First-principles data

amorphous SiO$_2$ slab with a surface OH density of 4.1 nm⁻² after a single ligand exchange between Mo(NMe2)4 and O-H* giving O-Mo(NMe2)3* and Me2NH, reaction Mo(NMe2)3* + H2 → MoH(NMe2)2* + HNMe2, 1.45 nm² supercell, gas pressure 10 Pa; transition-state theory on HSE06-D3(BJ)//r2SCAN+rVV10 (remark: not checked against measurements; a structure isn't fully relaxed; one patch of a glass that a learned potential made; the adsorbed molecule has a nearly broken bond; the slab has a lower form); log10(r$_{net}$ / s⁻¹) per site at 150 °C, competing reactions neglected -8.6; log10(r$_{net}$ / s⁻¹) per site at 250 °C, competing reactions neglected -6.4; log10(r$_{net}$ / s⁻¹) per site at 350 °C, competing reactions neglected -4.9; log10(r$_{net}$ / s⁻¹) per site at 450 °C, competing reactions neglected -3.9
OH⁻ formation via Ti atom loss upon electron attachment to gas-phase Ti(OH); B2GP-PLYP-D3(BJ)//ωB97X-D3(BJ) (remark: not checked against measurements; a ground state's spin is unsure); thermochemical threshold E$_{th}$(0 K) 2.62 eV
Ti$_2$N (P4$_2$/mnm), V_N–O complex, O coordinated by 6 Ti; r²SCAN; O Bader charge -1.51 e; QTAIM atomic basin volume of O 9.9 Å³
Ta$_2$N (P$\bar{3}$1m), interstitial Cl (Cl$_\text{i}$) diffusion, in its stable configuration Cl displaces N and occupies its site, at the highest-energy transition state for 3D diffusion, Cl coordinated by 4 Ta and 3 N; r²SCAN (remark: rough, from a coarse k-mesh); relaxation volume ΔV$_{rel}$ 19.9 Å³